| compound | space group | theory | remark | excess enthalpy over a mechanical mixture of C2/m Sc$_{2}$Pd$_{3}$Au$_{4}$ and C2/m Ti$_{2}$Pd$_{3}$Au$_{4}$ [meV per atom] |
|---|---|---|---|---|
| ScTiPd$_{3}$Au$_{4}$ | Cm, monoclinic | mBEEF | doubtful: it includes the strain energy of another functional's geometry | 3.722 |